DFT results

Cd2Hg2S3Se (Pm); r2SCAN meta-GGA; atomic volume: 26.6 Å³ per atom
CdZnS2 (Cm); DFT (PBEsol); atomic volume: 21.9 Å³ per atom
MgAgCu2 (No. 139); r2SCAN+SOC; atomic volume: 14.4 Å³ per atom
ordered Zr0.5Ti0.5O2 (No. 125); PET-OMAD-S (machine-learned potential); atomic volume: 10.4 Å³ per atom
Li3Ag8 (No. 12); PET-OMAD-S (machine-learned potential); atomic volume: 16.0 Å³ per atom
HfTiN2 (R-3m); r2SCAN meta-GGA; atomic volume: 10.6 Å³ per atom
Cd6SSe4Te (No. 5); r2SCAN meta-GGA; atomic volume: 29.2 Å³ per atom
CsTl3Cd2Ti2O8 (No. 81); DFT (PBEsol); atomic volume: 18.2 Å³ per atom